Computed values

[DFT-HSE06] cubic V2HfO7(100) slab (Pa-3, cubic), terminated by O over V, from the bulk band edges: electron affinity χ = 5.91 eV
[DFT-r2SCAN] PrSiP3(110) slab (Pna2_1, orthorhombic), terminated by half a layer of P over SiP, Pr, Pr, P, SiP (out of SiP2) and P, from the bulk band edges (remark: 4f levels left out): electron affinity χ = 3.83 eV
[DFT-r2SCAN] Bi2O2Te (I4/mmm), (103) surface, ending in O over Bi, from the bulk band edges: electron affinity χ = 4.21 eV
[DFT-r2SCAN] RhAgF6(010) slab (P-1, triclinic), terminated by F over 2 F, from the bulk band edges: electron affinity χ = 7.98 eV